DFT results

VMoRu [P4/nmm, tetragonal]; HSE06 hybrid DFT (remark: doubtful: it includes the strain energy of another functional's geometry); formation enthalpy: -0.20 eV atom⁻¹
Cs₂LiIrBr₆ [P3̄m1, trigonal], (112̄0) surface plane, 7.4 Å film; HSE06 hybrid DFT; nearest-neighbor distance averaged over all atoms: 2.714 Å; vertical distance between the film's topmost and bottommost nuclei: 6.960 Å; shortest interatomic distance: 2.482 Å
HfTa₂Nb₃N₆ [P6̄m2, hexagonal], S_{N} (next to 6 Nb), 1 in 24; HSE06 hybrid DFT; average DOS within approximately ±0.4 eV of the Fermi level: 0.161 states/eV per atom
PdBiAs [P213], (001) surface, 9.5 Å film; SCAN+rVV10 (remark: doubtful: it includes the strain energy of another functional's geometry); surface energy γ: 0.75 J/m^2
CuCdGaS₃ [Cm, monoclinic], (010) surface plane, 5.7 Å film; PET-OMat-S (machine-learned potential); surface energy γ: 0.39 J/m^2
ScHfPd4Si2 [Amm2], As substituting for Si (next to 6 Pd and 3 Sc), 1 in 8; r2SCAN meta-GGA; a: 6.993 Å; lattice parameter b: 3.754 Å; lattice parameter c: 9.725 Å; average nearest-neighbor distance at the 9-coordinate dopant site: 2.642 Å; relative variation of the volume per atom: 0.724 %
Sb₄SSe₃Te₂ [Cm, monoclinic], neutral Va_{Sb} (site 3 of 4), 30-atom cell, from the pure elements; HSE06+D3(BJ) (remark: doubtful: it includes the strain energy of another functional's geometry); formation enthalpy: 2.29 eV
beryllium diphosphide (BeP₂) [P4₁2₁2, tetragonal], (001) surface plane, 4.2 Å film; HSEsol; theoretical direct band gap: 2.481 eV
ScAuSi [P-6m2], (11-20) surface, 8.4 Å film; r²SCAN+rVV10; average DOS within approximately ±0.2 eV of the Fermi level: 0.502 states/eV per atom
Cu₃P₂O₈ [R3, rhombohedral], Sb_{P} (site 2 of 2), 1 in 4; HSEsol (remark: not the ground state; doubtful); theoretical largest energy gap near the Fermi level: 2.794 eV
CoAlGe [P4/nmm, tetragonal], Si_{Ge}, 1 in 8; PBEsol+DMFT; maximum PM-phase persistent d-shell moment: 0.264 μ_B; max. instantaneous d moment: 1.352 μ_B
Hf₄Se [I4̄2d, tetragonal]; r2SCAN meta-GGA; average DOS within approximately ±0.2 eV of the Fermi level: 0.286 states/eV per atom